MS0 gives KLi<sub>2</sub>Sb (space group R3m) a formation energy of -0.59 eV per atom.

r²SCAN gives Cu<sub>2</sub>SnS<sub>2</sub>Se (space group Imm2) a formation energy of -0.41 eV per atom.

LDA predicts that HfZrSn2Se4Te4 (space group C2/m) (remark: doubtful: it includes the strain energy of another functional's geometry) has a formation energy of -0.61 eV per atom.

HSE06+D3(BJ) gives PtBr2ClI (space group C2/m) a formation energy of -0.52 eV per atom.

MS-PBEl gives Ag<sub>3</sub>CuNi<sub>2</sub>Sn<sub>2</sub> (space group Amm2) (remark: doubtful: it includes the strain energy of another functional's geometry) a formation energy of 0.04 eV per atom.

r²SCAN predicts that scheelite-type yttrium orthovanadate (space group I4<sub>1</sub>/a) has a formation energy of -3.31 eV per atom.

SOGGA predicts that TiVC (space group P4/nmm) has a formation energy of -0.58 eV per atom.

r²SCAN+rVV10 gives TiPt<sub>2</sub>SSe<sub>5</sub> (space group P3m1) a formation energy of -0.73 eV per atom.